Computed values

Mo3VN4 (P-3m1, no. 164), neutral vacancy on the N sublattice (v_{N}) (next to 3 Mo and 3 V), 32-atom cell by vdW-DF → density of states within about 0.4 eV of the Fermi level 0.478 states/eV per atom